body-centered tetragonal NbO2 (I41/a), C_O defect, 16f position, CN = 3 (Nb), average neighbour distance 2.04 Å; r²SCAN (remark: a lower state may be missing); unpaired electron count at charge 0 0.0; unpaired electron count at charge -1 1; unpaired electron count at charge -2 0.0; local magnetic moment on the C atom in charge state -1, within its PAW sphere -0.02 Bohr magnetons
hexagonal La2O3 (P-3m1), interstitial H next to interstitial O, charge +1, at a 6-fold site of O, C1 symmetry, local vibrational mode: the 3rd highest of 4, mainly a stretch of O-O; HSE06 at r²SCAN's lattice (remark: its lab check passed, but had no case like this); harmonic vibrational wavenumber 1006 1/cm
hydroxylated monoclinic ZrO2(-111) surface (4.5 bridging OH/nm²), surface Zr atom (bonded to 6 O; 1.8 Å below the adsorbate-free surface's top heavy atom) beside reacted Hf(NEt2)4 (turned into C16H41HfN4 (with H from the slab, on O)), 0.56 nm⁻² coverage; PBEsol ΔSCF on r²SCAN+rVV10 geometries (remark: its lab check passed, but had no case like this; its calibration, in a metal, may not carry over; other products may be lower; less sure for a transition metal in a compound); Zr 3d5/2 core-level binding energy (CLBE, from the surface's pre-adsorption vacuum level, aligned to one measured peak) 185.85 eV
perovskite BaZrO3 with 4 Sn for Zr in 8 formula units, one quasi-random cell, stress-free, space group P2/m, pseudocubic axes a ≤ b ≤ c, single domain at 0 K and fixed strain; GGA-PBEsol (remark: not checked against measurements; its symmetry isn't settled); dielectric constant along b between fields of ±1 MV/cm 32.4; ΔPb from 0 to 1 MV/cm (E ∥ b) 2.78 μC cm⁻²; dielectric energy density at an applied field of 1 MV/cm in the b direction 1.39 J/cm³
non-defective Al-O bond near the Al2O3-on-Ge(001) interface, 0.9 Å into the amorphous Al2O3 from interface 1, the upper (001) face of Ge against Al2O3, total charge 0, reaction: Al-O + HF → Al-F + H-O; HSE (remark: one path at one site in one model; a route with other bond changes is lower; the end is hardly a minimum; not checked against measurements); reverse barrier 0.02 eV
c-In2O3, Re_In defect, In site in a shell of 6 O, mean radius 2.19 Å, charge states +4 and +3 with net moments of 0 μB and 1 μB respectively; r²SCAN (remark: this method missed its lab check); (4+/3+) thermodynamic transition level above the valence band edge 0.16 eV; (4+/3+) thermodynamic transition level below the conduction band edge 1.51 eV
O2* splitting into 2 O* on Rh(211) precovered with 1.7 hfac per nm², 1.78 nm² cell, hfac: hexafluoroacetylacetonate; RPBE//rev-vdW-DF2 (remark: the layer has a lower arrangement that the search missed; the search may have missed a lower arrangement of the layer; any barrier to entering the layer is left out); transition-state energy relative to the gas-phase reactant -1.03 eV
the first transition state in the aqueous cleavage of the Si-O bond of Si(OSiH3)3-OSiH3 (a cluster model of SiO2) by H2PO4⁻, 3 further explicit waters, etchant at 1 mol/L, associative path; at this point: Si-O forms; B3LYP-D4/C-PCM; length of the Si–O bond to the leaving group 1.691 Å; unsigned wavenumber of the imaginary mode 101 1/cm; incipient Si–O bond length 2.288 Å; angle between the incoming and leaving groups at the reaction center 178 deg
isolated Si adatom on Mo(100); r²SCAN+rVV10 (remark: not checked against measurements; the slab's magnetism may be an artefact); adsorption energy relative to the free atom (negative = bound) -6.967 eV
substitutional Be on the W site in amorphous Ta40W35Si25, site-averaged; PBEsol on r²SCAN geometries (remark: not checked against measurements; a learned potential made the glass; only 2 sites gave a value); formation energy of the substitutional atom, bulk Be and W references 0.21 eV
Mn substituting for Al at the Σ9 (221)[1-10] symmetric tilt grain boundary in CsCl-type NiAl, A = 0.74 nm² per solute; RPBE (remark: not checked against measurements); solute binding energy at the most stable site relative to a substitutional site in bulk NiAl, negative if bound -0.13 eV
monoclinic Ga2O3, Li_Ga defect, charge +1, spin 3/2, on the Ga site with 4 O at a mean 1.84 Å, about Cs symmetry, nucleus: O with 2 Ga at 1.89 to 2.01 Å and 1 Li at 1.92 Å, 2.98 Å from the atom with the most spin, mean of 2 alike; HSE (remark: the ground state is unsure); smallest-magnitude principal value of the ¹⁷O hyperfine tensor 21.1 MHz; ¹⁷O principal hyperfine coupling constant (middle by magnitude) 21.4 MHz; ¹⁷O A-tensor eigenvalue of largest magnitude -103 MHz; core-polarization contribution to the ¹⁷O isotropic hyperfine coupling constant 35.6 MHz
diffusion of the pair of substitutional O and a vacancy on N sites along the Σ3 (112)[1-10] symmetric tilt grain boundary in rock-salt TiN; RPBE (remark: not checked against measurements); migration energy barrier in the [1-10] direction 2.33 eV; migration energy barrier in the [11-1] direction 3.35 eV; lowest-direction migration energy relative to bulk -0.68 eV; migration barrier in the easiest direction minus the bulk's, plus the segregation energy -1.65 eV
w-AlN, Ti_Al-Sc_Al complex, charge -1, spin 1, about Cs symmetry, nucleus: Ti with 4 N at 2.03 to 2.22 Å, part of the defect and with the most spin; DD-PBE0 on HSE06 geometries (remark: transition-metal guests' couplings missed their lab check; much of the isotropic part may be the PAW potential's error; the orbital term is left out, and may be large); A_iso(⁴⁷Ti) 23.3 MHz
4H-SiC (P63mc), B on C's site next to a vacancy of C, on the quasi-cubic site of C and the quasi-cubic site of C, net spin 0 μB at charge +1 and 1 μB at charge 0; HSE (remark: such barriers missed their lab check, and real ones can be far lower); Marcus activation energy for electron capture by the defect in charge state +1 0.13 eV; classical h⁺ capture barrier (CCD curve crossing, q_initial = 0) 0.85 eV; Marcus activation energy for hole capture by the defect in charge state 0 0.72 eV
W (Im-3m), Ru on W's site at the ⟨100⟩ edge dislocation, Burgers vector ⟨100⟩, line along ⟨011⟩, glide plane (011), one defect per 8.9 Å of line; GGA-PBEsol; Ru nearest-neighbour distance in bulk 2.74 Å; q_Löwdin(Ru), bulk 0.20 e